Calculated properties

compound  symmetry  method  result
SmSI-type HfNCl  -  r²SCAN+rVV10  avg. Bader charge (Hf) 2.44 e; avg. Bader charge (N) -1.73 e; avg. Bader charge (Cl) -0.71 e
Ca3RhPd  Fmmm, orthorhombic  r2SCAN  avg. Bader charge (Ca) 1.24 e; avg. Bader charge (Rh) -2.03 e; avg. Bader charge (Pd) -1.71 e
Ba4CaZr5O15  Cmmm  r2SCAN  avg. Bader charge (Ba) 1.58 e; avg. Bader charge (Ca) 1.68 e; avg. Bader charge (Zr) 2.65 e; avg. Bader charge (O) -1.41 e
La3Si6N11  P4bm, tetragonal  r2SCAN  avg. Bader charge (La) 2.01 e; avg. Bader charge (Si) 3.18 e; avg. Bader charge (N) -2.28 e